One impact of a neutral 6.8 eV Xe atom on bare Pt(111) (incident at 30° from the normal, on a line that passes 0.68 Å from Pt at the top and 1.95 Å from Pt at the top, slab at 0 K, depths below the host's highest atom, negative above it) was studied in r2SCAN molecular dynamics (remark: one trajectory, not a mean), where its slab KE at t = 1.3 fs equals 0.00 eV, its slab KE at t = 24 fs equals 0.00 eV, its slab KE at t = 44.4 fs equals 0.00 eV, its slab KE at t = 65 fs equals 0.01 eV, its slab KE at t = 87.3 fs equals 0.20 eV and its slab KE at t = 98 fs equals 1.14 eV.

Within r2SCAN molecular dynamics, one impact of a neutral 8 eV He atom on bare W(100) surface (normal incidence, impact parameters 1.19 Å to top-layer W and 1.11 Å to W at depth 1.5 Å, slab at 0 K, depth measured from the topmost host atom, positive inward) (remark: one trajectory, not a mean) is found to have a slab KE at t = 0.7 fs of 0.00 eV, a slab KE at t = 4 fs of 0.00 eV, a slab KE at t = 7.3 fs of 0.00 eV, a slab KE at t = 10.8 fs of 0.00 eV, a slab KE at t = 14.7 fs of 0.02 eV and a slab KE at t = 19.4 fs of 0.12 eV.